Crystal & Case & Method & Remark & Mean length of the stretching bonds [Å] \\
\hline
SiO$_2$(101) (α-cristobalite, 4.9 single silanols/nm²) & band of the O-H stretch of weakly hydrogen-bonded OH bonded to Si (2 modes per cell) at the reacting site after the step In-O-H* + HfCl4 → In-O-HfCl3* + HCl (earlier: InMe3 binds at O-H and loses Me as CH4, then H2O replaces the grafted group's Me with OH, releasing CH4 (twice)), computational cell 1.6 nm² in area & PBEsol & another conformer than in r2SCAN+rVV10; the product may have lower forms & 0.983 \\